Simulation summary

The reaction O-H* + (O)2SiH(NMe2)* → (O)3SiH* + HNMe2 (later ligand exchange; following O-H* + SiH(NMe2)3 → O-SiH(NMe2)2* + HNMe2 and then O-H* + O-SiH(NMe2)2* → (O)2SiH(NMe2)* + HNMe2; the grafted Si is bonded to two O of the surface) on hydroxylated α-Al2O3(0001), with 15.3 bridging OH per nm² (1.37 nm² cell) was studied in r2SCAN+rVV10 (remark: this method missed its lab check on barriers; a higher saddle may lie on the way; the by-product is still bonded), where its reverse activation energy relative to the adsorbed products equals 0.88 eV.